Simulation summary

TiRu4Si3 (Pmmm)
functional: HSE06
computed band gap: 0.00 eV